hexagonal As₂Si₃O₉ [No. 176], nanosheet, 1L
functional: PBE+D3(BJ)
orientationally averaged effective hole mass (harmonic average): 7.944 m_e

SnSi2Ge3 [P3m1], neutral Ge-on-Sn antisite, 24-atom cell, from the pure elements
functional: GGA-PBEsol
remark: doubtful
defect formation energy: -0.26 eV